DFT results

formula; symmetry; functional; nearest neighbours (W–W) [Å]; nearest neighbours (Ta–W) [Å]
tetragonal TaW7; P4/mmm, #123; r²SCAN; 2.75; 2.77